{"compound": "Hg4SnSe5", "space_group": "I4/mmm", "method": "MACE-MPA-0 (machine-learned potential)", "bulk modulus B_0 [GPa]": 50}
{"compound": "Mg2Ru2P", "space_group": "P4/mbm", "method": "PET-OMat-S (machine-learned potential)", "bulk modulus B_0 [GPa]": 128}
{"compound": "W3ZnCd2Al6", "space_group": "Fmmm", "method": "PET-OMat-S (machine-learned potential)", "bulk modulus B_0 [GPa]": 132}
{"compound": "Nb10AgAu", "space_group": "C2/m", "method": "MACE-MPA-0 (machine-learned potential)", "bulk modulus B_0 [GPa]": 163}
{"compound": "Ca3Zn", "space_group": "P-6m2", "method": "HSE06", "bulk modulus B_0 [GPa]": 19}
{"compound": "SrCaMgPSb", "space_group": "Cmc21", "method": "HSE06", "bulk modulus B_0 [GPa]": 43}
{"compound": "Nb6C3N", "space_group": "R3", "method": "PBEsol", "bulk modulus B_0 [GPa]": 278}
{"compound": "Ti4Ru3Cu", "space_group": "Pmmm", "method": "PBEsol", "bulk modulus B_0 [GPa]": 208}
{"compound": "ZnCd3At8", "space_group": "P-3m1", "method": "rVV10", "bulk modulus B_0 [GPa]": 21}
{"compound": "Ag4SiGeSe2S4", "space_group": "Cm", "method": "SevenNet-l3i5 (machine-learned potential)", "bulk modulus B_0 [GPa]": 48}
{"compound": "Nb3CN2", "space_group": "Amm2", "method": "PBEsol", "bulk modulus B_0 [GPa]": 292}
{"compound": "CaPd5Si", "space_group": "P4/mmm", "method": "PBEsol", "bulk modulus B_0 [GPa]": 140}
{"compound": "Cd5ZnS5Se", "space_group": "P3m1", "method": "PET-MAD-S 1.6 (machine-learned potential)", "bulk modulus B_0 [GPa]": 61}
{"compound": "BaTlO6I", "space_group": "P312", "method": "SevenNet-0 (machine-learned potential)", "bulk modulus B_0 [GPa]": 72}
{"compound": "Ti2Nb2CN3", "space_group": "P4mm", "method": "PET-OMAD-S (machine-learned potential)", "bulk modulus B_0 [GPa]": 279}
{"compound": "CdHg2Se2Te", "space_group": "Cmc21", "method": "Stillinger-Weber (force field)", "bulk modulus B_0 [GPa]": 49}
{"compound": "Au2Ag3", "space_group": "Immm", "method": "EAM (force field)", "bulk modulus B_0 [GPa]": 126}
{"compound": "Rb2NbSeBrCl4", "space_group": "I4mm", "method": "PET-MAD-S 1.6 (machine-learned potential)", "bulk modulus B_0 [GPa]": 15}
{"compound": "K2HgSiS2Se2", "space_group": "C2", "method": "PET-OMAD-S+D3(BJ) (machine-learned potential)", "bulk modulus B_0 [GPa]": 36}
{"compound": "V5Au", "space_group": "Cmmm", "method": "SevenNet-0 (machine-learned potential)", "bulk modulus B_0 [GPa]": 189}
{"compound": "Cs2Na2HfSe3S", "space_group": "P1", "method": "PBEsol", "bulk modulus B_0 [GPa]": 10}
{"compound": "Fr2NaH3", "space_group": "I4/mmm", "method": "LDA+SOC", "bulk modulus B_0 [GPa]": 14}
{"compound": "Mg4Rh2SnGe", "space_group": "P-6m2", "method": "PET-MAD-S 1.6 (machine-learned potential)", "bulk modulus B_0 [GPa]": 89}
{"compound": "MgCd5S4Se2", "space_group": "Cm", "method": "SevenNet-0 (machine-learned potential)", "bulk modulus B_0 [GPa]": 48}